Simulation summary

When a vacancy on the O sublattice paired with a F atom occupying an O lattice site in sapphire (Al2O3) (net spin 1 μB at charge 0 and 0 μB at charge -1) is calculated with HISS (remark: such values missed their lab check), the ΔE_rel at q = 0, initial geometry q = -1 is 1.42 eV, the HR factor, q = 0, starting at the q = -1 geometry is 21, the effective vibrational quantum ħΩ at charge 0 along the generalized coordinate Q between charge states 0 and -1 is 60 meV, the ΔE_rel at q = -1, initial geometry q = 0 is 1.41 eV, the HR factor, q = -1, starting at the q = 0 geometry is 20 and the effective vibrational quantum ħΩ at charge -1 along the generalized coordinate Q between charge states 0 and -1 is 60 meV. We ran DD-RSH-CAM on Pt on Ge's site in cristobalite-like GeSe2 (I-42d) (remark: a charge may not be stable; a further charge may be stable) and found that its minimum stable charge state is -4 e.